MnGaB (space group Cmmm) was studied in r2SCAN, where its density of states within about 0.2 eV of the Fermi level equals 0.365 states/eV per atom. A (1 0 0) slab of ScNiC2 (scandium nickel carbide) (space group P4/nmm) (10.0 Å film) was studied in SG4, where its work function equals 3.61 eV. Within r2SCAN, Ag substituting for Pd (next to 2 As) in Pd10CdGaAs2 (space group Pmmm) (5% Ag) is found to have a lattice constant a of 3.967 Å, a lattice constant b of 7.015 Å, a lattice constant c of 8.018 Å, a mean distance from the doped site to its 2 nearest neighbours of 2.644 Å and a change in volume per atom of 0.663 %. MgSbSe2I(0 1 0) surface (space group C2/m) (6.1 Å film) was studied in EV93, where its electron affinity equals 4.09 eV. Within r2SCAN, Hf substituting for Zr in Zr2FeAl3 (space group R-3m) (1 in 8) is found to have a lattice constant a of 5.270 Å, a lattice constant c of 12.66 Å, a mean distance from the doped site to its 16 nearest neighbours of 3.098 Å and a change in volume per atom of -0.420 %. Within PBEsol, the Cr-Pt-Al compound CrPt2Al (space group P4/mmm) is found to have an elastic constant C13 of 171.7 GPa, an elastic constant C33 of 300.1 GPa, an elastic constant C44 of 118.6 GPa, a largest spin moment on one atom of 3.106 μB and a Poisson's ratio (Hill average) of 0.300. WTi2Si2C5 (space group R3m) was studied in vdW-DF-cx, where its density of states within about 0.4 eV of the Fermi level equals 0.284 states/eV per atom. A neutral Al_Ga center (site 1 of 2) in Ga4Al3As7 (gallium aluminum arsenide) (space group P1) (42-atom cell, from the pure elements) was studied in SOGGA11 (remark: doubtful: it includes the strain energy of another functional's geometry), where its formation energy equals -0.72 eV. LaS2 (lanthanum sulfide) (space group Immm) was studied in HSE06, where its density equals 4.251 g/cm³, its mean distance to the nearest neighbour equals 2.568 Å, its lattice constant a equals 4.222 Å, its lattice constant b equals 5.579 Å, its lattice constant c equals 13.47 Å and its mean distance from S to its nearest neighbour equals 2.448 Å. Measurements on LaS2 (phase not stated) find a density of 4.83 g/cm³ (293 K). Within PBEsol+D3, a Pb_In center in ordered In0.25Ga0.75As (space group P3m1) (1 in 4) (remark: doubtful: it includes the strain energy of another functional's geometry) is found to have a substitution energy of 1.20 eV. Within HSE06@PBE, the (010) surface of Ga4AlAs5 (space group Cm) (8.1 Å film) is found to have an electron affinity of 3.73 eV. the Mn-Co-Al compound MnCo4Al5 (space group P4/mmm) was studied in PBEsol, where its elastic constant C13 equals 131.2 GPa, its elastic constant C33 equals 257.6 GPa, its elastic constant C44 equals 151.7 GPa, its largest spin moment on one atom equals 1.950 μB, its Poisson's ratio (Hill average) equals 0.237 and its longitudinal speed of sound in a polycrystal equals 7.387 km/s. Within TM, Ti2N2O (space group Cmc21) is found to have an electron effective mass of 0.92 electron masses. Within PBEsol, L21 Rh2NiSn(1 1 0) surface (4.3 Å film) is found to have a surface energy of 1.70 J/m². Within HSE06, ZrOs3B2 (zirconium osmium boride) (space group P6/mmm) (remark: doubtful: it includes the strain energy of another functional's geometry) is found to have a formation energy of -0.40 eV per atom. Within PBEsol, BaAg2AlSe4 (space group I222) is found to have a density of states within about 0.4 eV of the Fermi level of 0.306 states/eV per atom. Within rSCAN, a neutral Al vacancy (10-fold site) in SrNi2Al9 (space group P6/mmm) (24-atom cell) is found to have a density of states within about 0.4 eV of the Fermi level of 0.256 states/eV per atom. A (0 0 1) slab of Co4AgSe8 (cobalt silver selenide) (space group F-43m) (14.9 Å film) was studied in HSE06 (remark: doubtful: it includes the strain energy of another functional's geometry), where its surface energy equals 0.42 J/m². The (111) surface of L12 CrPt3 (space group Pm-3m) (4.5 Å film) was studied in r2SCAN+SOC (remark: doubtful), where its magnetic moment equals 0.77 μB per atom. Within r2SCAN+SOC, a neutral H_i center in Ta2NbMoB4 (tantalum niobium molybdenum boride) (space group Amm2) (24-atom cell, from the pure elements) is found to have a formation energy of 0.91 eV. Within HSE06, a neutral Pd_Zn center in Ba-Pd-Zn-Al compound BaPdZnAl (space group R3m) (32-atom cell, from the pure elements) (remark: doubtful: it includes the strain energy of another functional's geometry) is found to have a formation energy of -0.82 eV. Within BEEF-vdW, a Sn_Al center (next to 5 Al, 4 Ni, 4 Ru and 1 Ti) in Ti-Ru-Ni-Al compound TiRu2NiAl2 (space group P4mm) (1 in 8) is found to have a density of states within about 0.4 eV of the Fermi level of 0.433 states/eV per atom. the Sc-Pd-Zn compound Sc3Pd2Zn (space group P4/mmm) was studied in r2SCAN-L, where its density of states within about 0.2 eV of the Fermi level equals 0.656 states/eV per atom. A neutral C_i center in Zr-Ag-Cu compound ZrAgCu (space group P-6m2) (36-atom cell, from the pure elements) was studied in PBEsol, where its formation energy equals 1.30 eV. Within r2SCAN, delta′-Ti2N(1 0 1) surface (11.2 Å film) is found to have a surface energy of 2.62 J/m². Tl2ZnSiTe4 (space group I-42m) was studied in PBEsol, where its bulk modulus equals 29 GPa. Within LDA, Co substituting for Ni in UNi4Zn (space group F-43m) (1 in 16) is found to have a substitution energy of 0.12 eV. A (11-20) slab of NiCuF6 (nickel copper fluoride) (space group R-3) (12.2 Å film) was studied in r2SCAN (remark: doubtful), where its largest spin moment on one atom equals 2.069 μB. Within vdW-DF2, Hf2ZrTiSe8 (space group P1) is found to have a theoretical gap between filled and empty levels of 0.090 eV. Within r2SCAN+rVV10, a neutral V_O center (site 1 of 3) in FeTeO3F (space group P21/c) (48-atom cell, from the pure elements) (remark: not the ground state; doubtful: it includes the strain energy of another functional's geometry) is found to have a formation energy of 3.48 eV. Ba2SeTe (space group Pmmn) was studied in HSE06, where its volume equals 40.1 Å³ per atom. A Zn_Cu center in Mg-Ag-Cu compound MgAgCu (space group P4/nmm) (1 in 8) was studied in r2SCAN, where its density of states within about 0.4 eV of the Fermi level equals 0.261 states/eV per atom.